First-principles data

formula & symmetry & case & theory & Seebeck coefficient at 900 K (doping 1e+18 per cm³) [μV/K] & Seebeck coefficient at 900 K (doping 1e+19 per cm³) [μV/K] & Seebeck coefficient at 900 K (doping 1e+20 per cm³) [μV/K] & Seebeck coefficient at 900 K (doping 1e+21 per cm³) [μV/K] \\
\hline
Na$_2$PdF$_4$ & #14 & holes & HSE06 + SOC & 802 & 603 & 404 & 202 \\